| Crystal | Space group | Case | Functional | Volume [Å³ per atom] |
|---|---|---|---|---|
| SnGeSi6O16 | C2 | +1% (010) biaxial strain | PET-OMat-S (machine-learned potential) | 16.3 |
| HfMoCN | R3m | - | PET-OMat-S (machine-learned potential) | 11.2 |